DFT results

Compound  Space group  Case  Functional  Formation energy per atom [eV per atom]  expt.
Ag2 Ge1 Mg1 Te4  I4̄, no. 82  -  DFT-r2SCAN  -0.3  -
HfSnO3  R-3c  no spin  DFT-r2SCAN  -2.6  -
Hg1 Te2 Zn1  Pna2₁, no. 33  -  DFT-r2SCAN  -0.4  -
CsPbF3  Amm2  -  r2SCAN+rVV10  -2.7  -
Cu1 Ni8  I4/mmm, no. 139  -  DFT-r2SCAN  0.0  -
Mg4B6O13  I-43m  -  DFT-r2SCAN  -2.8  -
Cs1 Sc1 Te2  R3̄m, no. 166  -  DFT-HSE06  -1.4  -
H3 S2 Zr2  R3m, no. 160  -  DFT-r2SCAN  -1.1  -
Li2Sr8O(O2)8  I4/mmm  -  DFT-r2SCAN  -2.0  -
Hg5 Na1 Pd3  P6/mmm, no. 191  -  DFT-r2SCAN  -0.2  -
RbZnBrCl2  Pnma  -  DFT-r2SCAN  -1.6  -
Bi5Ir2O12  C2/m  -  DFT-r2SCAN  -1.1  -
Hf2 Pt1 Se2  I4/mmm, no. 139  -  r2SCAN+rVV10  -1.1  -
ZrW₂O₈ (zirconium tungstate)  C2/c, no. 15  -  DFT-HSE06  -2.5  -
As1 S1 Sc2  I4₁/amd, no. 141  -  DFT-r2SCAN  -1.9  -
Mn2 Sn1  P31m, no. 157  -  DFT-r2SCAN  0.0  -
Ti5Pb3  Cmcm  -  DFT-r2SCAN  -0.1  -
Ir1 Se1 Si1  P2₁/c, no. 14  -  DFT-r2SCAN  -0.6  -
FeCo3Ni4  I4/mmm  -  DFT-r2SCAN  -0.1  -
C1 N1 Os4 Tc4  R3̄m, no. 166  -  DFT-r2SCAN  0.0  -
Cl1 Cr1 Ga1 O4 V1  C2/m, no. 12  -  r2SCAN+U  -2.2  -
MoGeSi  P3212  -  DFT-r2SCAN  -0.2  -
NbS₂ (niobium disulfide)  P6₃/mmc, no. 194  -  r2SCAN+rVV10  -1.2  NbS2 (phase not stated): formation enthalpy = -356 kJ/mol (298.15 K)
Pt1 Sb2 Se5  R3̄m, no. 166  -  HSEsol  -0.3  -